Crystal; Symmetry; Functional; Highest longitudinal-optic (LO) polar mode frequency [cm^-1]; experiment
MgFeF4; Cmmm, orthorhombic; r2SCAN+U and HSE06; 608; -
CaVF6; P-1, triclinic; r2SCAN+U and HSE06; 723; -
DyNiSb; F-43m; DFT (r2SCAN); 189; -
BiGaO3; Pmc21; DFT (r2SCAN); 718; -
Al10Si2O19; Pm; DFT (r2SCAN); 1260; -
Ba3TeO6; P21/c; DFT (r2SCAN); 682; -
Ba(O2)5; P4/mcc, tetragonal; DFT (PBEsol); 1261; -
LaYCu2O2S2; P4mm; DFT (r2SCAN); 578; -
Ag3Zr2F14; P-1, triclinic; r2SCAN and HSE06; 663; -
Ba5Te4Se; Immm, orthorhombic; r2SCAN and r2SCAN+rVV10; 150; -
MgTe; P42/mnm; r2SCAN and r2SCAN+rVV10; 308; MgTe (phase not stated): zone-centre LO phonon 292 cm⁻¹ (300 K, Raman spectroscopy)
Tl2PbCu(NO2)6; Fmmm, orthorhombic; r2SCAN and HSE06; 1386; -
neodymium ferrite; Pnma, orthorhombic; r2SCAN+U and HSE06; 648; -
MgCd3O4; P-43m, cubic; DFT (r2SCAN); 554; -
KDy2Cl7; P2_1/c, monoclinic; r2SCAN and r2SCAN+rVV10; 281; -
BiMg2InO6; R3; DFT (r2SCAN); 647; -